Computed values

Q: What does r²SCAN+rVV10 give for Na2ZrTeO6 (space group P21/c)?
A: The magnetization M is 0.00 μB/atom.

Task: estimate the HSEsol result for orthorhombic CdAsP (space group I2_12_12_1).
Answer: magnetization M 0.00 μB/atom